Task: estimate the HSE with spin-orbit coupling, exact exchange interpolated by composition result for In₄As₃Sb under −1% strain.
Answer: min(EX, EL) − EΓ 0.944 eV

Q: What does HSE with spin-orbit coupling, exact exchange interpolated by composition give for InSb under −0.4% strain?
A: The min(EX, EL) − EΓ is 0.682 eV.

Task: estimate the HSE with spin-orbit coupling, exact exchange interpolated by composition result for Ga₃InAs₃P under +2% strain.
Answer: min(EX, EL) − EΓ 0.468 eV

Q: What does HSE with spin-orbit coupling, exact exchange interpolated by composition give for GaSb under −1.2% strain?
A: The min(EX, EL) − EΓ is 0.0843 eV.

Task: estimate the HSE with spin-orbit coupling, exact exchange interpolated by composition result for Ga₃InAs₄ under +1.5% strain.
Answer: min(EX, EL) − EΓ 0.590 eV

Task: estimate the HSE with spin-orbit coupling, exact exchange interpolated by composition result for the In₂PSb model.
Answer: min(EX, EL) − EΓ 0.595 eV

Task: estimate the HSE with spin-orbit coupling, exact exchange interpolated by composition result for AlIn₃Sb₄ under −1% strain.
Answer: min(EX, EL) − EΓ 0.314 eV